Computed values

[r2SCAN+rVV10] Ni(001) on YSi(111) (CrB structure) (remark: this method failed its lab check): W_sep = 3.52 J/m^2, work of adhesion (limited to the metal's work of cohesion) = 3.52 J/m^2, wetting angle = 78 degrees
[r2SCAN meta-GGA] PdCoO2 on AlN(10-10): specific interfacial energy = -1.73 J/m^2